[r2SCAN] BaAu2ZnIn (space group I-4m2), (100) slab, 4.5 Å slab: near-Fermi-level density of states (DOS, window half-width ≈ 0.2 eV) = 0.600 states/eV per atom
[PBEsol] Fe5Si (space group P-3m1), (10-10) slab, 6.8 Å slab: near-Fermi-level density of states (DOS, window half-width ≈ 0.2 eV) = 0.917 states/eV per atom, spin polarization near the Fermi level = -22.87 %, largest on-site spin moment = 2.574 μ_B
[SCAN+rVV10] MgTi (space group P4/nmm), (101) surface, 8.2 Å film: near-Fermi-level density of states (DOS, window half-width ≈ 0.2 eV) = 0.909 states/eV per atom
[r2SCAN] Mg5AgSn4 (space group P4/mmm): near-Fermi-level density of states (DOS, window half-width ≈ 0.2 eV) = 0.371 states/eV per atom
[LDA] Co2ZnSi (space group Fm-3m), (110) slab, 7.9 Å slab: near-Fermi-level density of states (DOS, window half-width ≈ 0.2 eV) = 0.768 states/eV per atom
[r2SCAN] L12 AgCu3 (space group Pm-3m): near-Fermi-level density of states (DOS, window half-width ≈ 0.2 eV) = 0.296 states/eV per atom
[r2SCAN] AuAg4In (space group Cmmm), (100) slab, 4.1 Å slab (remark: doubtful): near-Fermi-level density of states (DOS, window half-width ≈ 0.2 eV) = 0.416 states/eV per atom
[vdW-DF2] Rh2Pt3 (space group I4/mmm): near-Fermi-level density of states (DOS, window half-width ≈ 0.2 eV) = 1.819 states/eV per atom
[r2SCAN+SOC] CaLa4Au5 (space group P4/mmm), (101) surface, 10.8 Å film: near-Fermi-level density of states (DOS, window half-width ≈ 0.2 eV) = 0.803 states/eV per atom
[HISS] VNi5 (space group C2/m), (110) slab, 12.5 Å slab: near-Fermi-level density of states (DOS, window half-width ≈ 0.2 eV) = 0.489 states/eV per atom
[HSE06] NiCuAl2 (space group Fm-3m), (110) slab, 10.3 Å slab (remark: doubtful): near-Fermi-level density of states (DOS, window half-width ≈ 0.2 eV) = 0.267 states/eV per atom
[r2SCAN] SrRh2Sn2 (space group I4/mmm), (100) surface, 4.4 Å film (remark: doubtful): near-Fermi-level density of states (DOS, window half-width ≈ 0.2 eV) = 0.708 states/eV per atom
[r2SCAN] Fe2Zr3Si4, (010) surface slab, thickness: approx. 8 Å, indexing: ordered cell, substitution: Cu for outermost Fe: near-Fermi-level density of states (DOS, window half-width ≈ 0.2 eV) = 0.460 states/eV per atom
[r2SCAN] NbVB (space group I4/mmm), (001) surface, 6.5 Å film: near-Fermi-level density of states (DOS, window half-width ≈ 0.2 eV) = 0.662 states/eV per atom
[r2SCAN+D3(BJ)-ATM] Ca2Cu2Ga (space group Immm), (100) slab, 6.3 Å slab (remark: doubtful): near-Fermi-level density of states (DOS, window half-width ≈ 0.2 eV) = 0.556 states/eV per atom
[r2SCAN] Pt2Pd7 (space group P-62m), (10-10) slab, 19.7 Å slab: near-Fermi-level density of states (DOS, window half-width ≈ 0.2 eV) = 1.929 states/eV per atom